Simulation summary

* Sc6CN2, (100) surface slab, ≈14-Å-thick layer with the outermost Sc substituted by Al, indices in the ordered crystal's lattice basis: HSE06 theoretical band gap 0.0 eV